{"compound": "Li4Cl3Br", "space_group": "R-3m", "system": "(11-20) surface, 3.7 Å film", "method": "DFT-PBE", "surface formation energy [J m⁻²]": 0.18}
{"compound": "ceria (CeO2)", "system": "(111) surface, 9.5 Å thick film", "method": "MACE-MPA-0 (machine-learned potential)", "surface formation energy [J m⁻²]": 0.58, "measured": "CeO2 (Fm-3m): mean surface energy 1.16 J/m² (surface enthalpy, anhydrous surface, averaged over facets, calorimetry on nanoparticles)"}
{"compound": "ordered TiSe0.5S0.5", "space_group": "P-6m2", "system": "(11-20) surface, 6.6 Å thick film", "method": "vdW-DF-cx", "remark": "doubtful: it includes the strain energy of another functional's geometry", "surface formation energy [J m⁻²]": 1.40}
{"compound": "Ga3Al2P5", "space_group": "R3m", "system": "(11-20) surface, 5.8 Å film", "method": "WC", "remark": "doubtful: it includes the strain energy of another functional's geometry", "surface formation energy [J m⁻²]": 1.00}
{"compound": "rock salt SnSe", "system": "(001) surface, 15.0 Å thick film", "method": "SCAN", "surface formation energy [J m⁻²]": 0.20}
{"compound": "Ta4WTiC6", "space_group": "C2/m", "system": "(010) surface, 14.1 Å thick film", "method": "SevenNet-0 (machine-learned potential)", "surface formation energy [J m⁻²]": 2.76}
{"compound": "fcc Ag", "system": "(311) surface, 12.5 Å thick film", "method": "BLYP", "surface formation energy [J m⁻²]": 0.63, "measured": "Ag (Fm-3m): mean surface energy 1.14 J/m²"}
{"compound": "PbMgO2", "space_group": "P4/nmm", "system": "(100) surface, 4.8 Å thick film", "method": "SevenNet-l3i5+D3(BJ) (machine-learned potential)", "surface formation energy [J m⁻²]": 1.22}
{"compound": "MgGeP2", "space_group": "Pna21", "system": "(010) surface, 16.3 Å thick film", "method": "r2SCAN+rVV10", "remark": "doubtful: it includes the strain energy of another functional's geometry", "surface formation energy [J m⁻²]": 0.82}
{"compound": "wurtzite AlN", "system": "(10-10) surface, 13.5 Å thick film", "method": "DFT-PBE", "remark": "doubtful: it includes the strain energy of another functional's geometry", "surface formation energy [J m⁻²]": 2.19}
{"compound": "YZnPO", "space_group": "R-3m", "system": "(11-20) surface, 3.8 Å film", "method": "MACE-MPA-0 (machine-learned potential)", "surface formation energy [J m⁻²]": 0.87}
{"compound": "CoPd3Ni2", "space_group": "C2/m", "system": "(100) surface, 12.8 Å thick film", "method": "DFT (LDA)", "surface formation energy [J m⁻²]": 1.86}
{"compound": "ordered Ta0.5Nb0.5C", "space_group": "R-3m", "system": "(11-20) surface, 7.9 Å thick film", "method": "DFT-PBE", "surface formation energy [J m⁻²]": 3.21}
{"compound": "CsKTe3", "space_group": "Cmc21", "system": "(110) surface, 20.8 Å thick film", "method": "PET-OMat-S (machine-learned potential)", "surface formation energy [J m⁻²]": 0.12}
{"compound": "IrSbS", "space_group": "Pmn21", "system": "(100) surface, 9.6 Å film", "method": "DFT-PBE", "surface formation energy [J m⁻²]": 1.36}
{"compound": "Ni3In2Bi2", "space_group": "C2/m", "system": "(001) surface, 5.2 Å thick film", "method": "DFT-PBE", "surface formation energy [J m⁻²]": 0.37}
{"compound": "CoNiB2", "space_group": "Amm2", "system": "(010) surface, 5.8 Å thick film", "method": "PET-OMat-S (machine-learned potential)", "surface formation energy [J m⁻²]": 2.73}
{"compound": "MoC", "space_group": "P63/mmc", "system": "(10-10) surface, 5.0 Å film", "method": "DFT-PBE", "surface formation energy [J m⁻²]": 2.29}
{"compound": "rutile VO2", "space_group": "P42/mnm", "system": "(100) surface, 11.4 Å film", "method": "DFT (LDA)", "remark": "doubtful: it includes the strain energy of another functional's geometry", "surface formation energy [J m⁻²]": 0.95}
{"compound": "W3Ge2Si4", "space_group": "C2/m", "system": "(100) surface, 6.0 Å film", "method": "DFT-PBEsol", "surface formation energy [J m⁻²]": 2.66}
{"compound": "zinc-blende CdS", "space_group": "F-43m", "system": "(110) surface, 4.2 Å film", "method": "PW91", "remark": "doubtful: it includes the strain energy of another functional's geometry", "surface formation energy [J m⁻²]": 0.29}
{"compound": "TaW2", "space_group": "Fmmm", "system": "(001) surface, 20.3 Å thick film", "method": "PET-OMat-S (machine-learned potential)", "surface formation energy [J m⁻²]": 3.20}
{"compound": "TaAs", "space_group": "I41md", "system": "(100) surface, 5.2 Å thick film", "method": "DFT-PBE", "surface formation energy [J m⁻²]": 2.27}
{"compound": "LaYO3", "space_group": "P21/m", "system": "(010) surface, 3.7 Å thick film", "method": "MACE-MPA-0 (machine-learned potential)", "surface formation energy [J m⁻²]": 0.95}